Calculated properties

## bare GaN (10-10) substrate, surface Ga atom (bonded to 3 N, and to Co of the adsorbate; 0.1 Å above the adsorbate-free surface's top heavy atom) beside intact adsorbed CoCp(CO)2, 1.01 nm⁻² coverage
PBEsol ΔSCF on r2SCAN+rVV10 geometries results
remark: its lab check passed, but had no case like this
EB(Ga 2p3/2) − EB(substrate Ga 2p3/2): 0.45 eV

## amorphous SiBCN containing 8 atomic percent hydrogen (modeled as Si28B24N54C8H10), reaction B-N + HBr → B-Br + H-N of one molecule with one B-N bond, at a 1.43 Å bond chosen as representative, where the B under attack is bound to 2 N and 1 C and the departing N to 2 B and 1 Si, that N having back bonds at 107° and 120° to the bond
r2SCAN on r2SCAN+rVV10 geometries results
remark: the same calculation in r2SCAN+rVV10 missed its lab check on reaction energies; the glass is a bond-switching model; other bonds change too; this glass's gap and easiest reactions may be those of defects; the attacked bond doesn't fully break
ΔE_rxn (vs. free molecule + empty glass, negative = favourable): 1.44 eV

## gas-phase dissociation AsMe2(SiMe3)⁺ → AsMe2 + SiMe3⁺
ωB97M-V//ωB97X-D3(BJ) results
remark: not checked against measurements
dissociation energy (T = 0 K): 1.62 eV

## hexagonal La2O3 (P-3m1), Ni on La's site, charge 0, spin 3/2, about C3v symmetry, nucleus: O with 1 Ni at 1.86 Å and 3 La at 2.53 to 2.59 Å, 1.86 Å from the atom with the most spin, mean of 3 alike
HSE06 hybrid DFT results
smallest-magnitude principal value of the ¹⁷O hyperfine tensor: -4.20 MHz
¹⁷O A-tensor eigenvalue of intermediate magnitude: -16.7 MHz
largest-magnitude principal value of the ¹⁷O hyperfine tensor: -27.1 MHz
A_iso^core(¹⁷O): 11.2 MHz

## H2(ad) → 2 H(ad) on the dmpd-precovered Ru(10-15) surface, 1.8 dmpd per nm², 1.69 nm² cell, dmpd: 2,4-dimethylpentadienyl
optB88-vdW//rev-vdW-DF2 results
remark: not checked against measurements; an adsorbed state may be short-lived; it may split as it lands
reaction energy for separately adsorbed reactants and products: -0.86 eV

## thermal ALD of Ti5Si3 on Si/Ti-terminated Ti5Si3(0001) from Ti(CH3CH(CH3)O)4, then SiH3Cl, doses: 10 Pa for 2 s then 100 Pa for 10 s, with 5 s purges
a mean-field microkinetic model on optB88-vdW//rev-vdW-DF2 (worse than guessing on published processes) results
remark: this model missed its lab check; the model has no sink for the precursor's carbon, so any that stays limits growth; no growth of Ti5Si3, with solid SiC favoured; that may be false, as this functional puts deposition too far uphill
net Si gain per ALD cycle at a substrate temperature of 300 °C: 0.00 atoms/nm²
net Ti gain per ALD cycle at a substrate temperature of 300 °C: 0.00 atoms/nm²
net Si gain per ALD cycle at a substrate temperature of 400 °C: 0.00 atoms/nm²
net Ti gain per ALD cycle at a substrate temperature of 400 °C: 0.00 atoms/nm²

## α-Ga2O3:Sb (R-3c) with Sb_Ga on 6.25% of Ga sites, 2.6×10²¹ cm⁻³, periodic dopants in charge state q = 0, undoped lattice parameters from r2SCAN, w/o SOC
HSE06 on r2SCAN geometries results
remark: not checked against measurements
theoretical mean energy of the Sb s level in the gap above the valence band edge: 2.95 eV
theoretical bottom of the Sb s level in the gap, above the valence band edge: 2.88 eV
theoretical E_top − E_VBM of the Sb s in-gap band: 2.99 eV
Sb s gap-state filling: 100 %
projected weight on Sb of the Sb s-orbital gap state: 37 %

## copper (Cu) (Fm-3m), decohesion at a (111) layer of tin atoms substituting for copper, 9.04 Sn atoms/nm² (1 per 2 primitive in-plane cells), charge-neutral supercell, cleavage plane between atomic layers 2.06 Å apart, Sn in the crystal prior to cleavage
r2SCAN meta-GGA results
remark: the guests by themselves already part the crystal
QTAIM atomic charge q(Sn): 0.21 e
nearest-neighbor Sn-Sn distance: 2.527 Å
elongation along the sheet normal: 1.20 Å